r²SCAN run on Lu3 S4 Te2 Y1 [C2, monoclinic] finished: mean distance from Lu to its 6 nearest neighbours = 2.789 Å, mean distance from Y to its 6 nearest neighbours = 2.827 Å
r²SCAN run on Ca2 Lu3 O8 Y1 [Cm, monoclinic] finished: mean distance from Lu to its 6 nearest neighbours = 2.249 Å, mean distance from Y to its 6 nearest neighbours = 2.280 Å
HSE06 run on Fr3 Lu2 S6 Y1 [C2/m, monoclinic] finished: mean distance from Lu to its 6 nearest neighbours = 2.736 Å, mean distance from Y to its 6 nearest neighbours = 2.773 Å
r²SCAN run on La1 Lu1 Ni2 Sn1 [Cmmm, orthorhombic] finished: mean distance from Lu to its 6 nearest neighbours = 2.848 Å